HISS gives a (100)-oriented monoclinic CaYAgS₃ surface (space group P2₁/m, No. 11) (7.3 Å thick film) an electron affinity χ of 3.80 eV. r²SCAN predicts that the (010) surface of InAl3P3As (space group Cm) (9.9 Å film) has an electron affinity χ of 4.37 eV. HISS+SOC predicts that the (11-20) surface of CdSnO3 (space group R3c) (8.3 Å film) has an electron affinity χ of 4.99 eV. DFT-LDA gives a (100)-oriented monoclinic KGeF₃ surface (space group P2₁/m, No. 11) (13.5 Å thick film) an electron affinity χ of 1.75 eV. HSE predicts that a (100)-oriented tetragonal Cu₂AlBS₄ surface (space group I4̄, No. 82) (5.1 Å thick film) (remark: doubtful: the cells may differ in a second way, such as a distortion that only some of them made, so their differences needn't come from the stated change) has an electron affinity χ of 3.28 eV. r²SCAN predicts that a (101̄0) thin film of CsVMo₂O₈ (film thickness ~15 Å) has an electron affinity χ of 3.79 eV. GGA-PBEsol gives a (112̄0)-oriented trigonal YbZn₂As₂ surface (space group P3̄m1, No. 164) (8.3 Å thick film) an electron affinity χ of 3.39 eV. optB86b-vdW gives a (001)-oriented tetragonal ordered Si₀.₅Ge₀.₅ surface (space group P4₁22, No. 91) (d_slab = 12.5 Å, hydrogen termination) an electron affinity χ of 3.86 eV. mBEEF gives a 2D slab of Ga₆Te₅Se (remark: doubtful) an electron affinity χ of 3.73 eV. WC predicts that a (010) thin film of KLi₂Sb (ca. 14 Å thick, in the ordered crystal's own setting, outermost Li sites occupied by In) has an electron affinity χ of 3.42 eV. r²SCAN predicts that a (010)-oriented monoclinic ScBiSe₃ surface (space group P2₁/m, No. 11) (5.9 Å thick film) has an electron affinity χ of 4.14 eV. HISS predicts that a (112̄0)-oriented hexagonal SrHOI surface (space group P6₃mc, No. 186) (8.4 Å thick film) has an electron affinity χ of 1.67 eV. DFT-LDA predicts that a (001)-oriented cubic RhSbS surface (space group P2₁3, No. 198) (9.0 Å thick film) has an electron affinity χ of 4.99 eV. HSE gives a (001)-oriented monoclinic Sr₄O₃F₂ surface (space group C2/m, No. 12) (15.3 Å thick film) an electron affinity χ of 0.99 eV. r²SCAN predicts that a (112̄0)-oriented trigonal SrBeSbH surface (space group P3m1, No. 156) (16.8 Å thick film) has an electron affinity χ of 2.96 eV. r2SCAN+D3(BJ)-ATM predicts that the (001) surface of scheelite-type ScVO4 (space group I41/a) (13.2 Å film) has an electron affinity χ of 5.34 eV.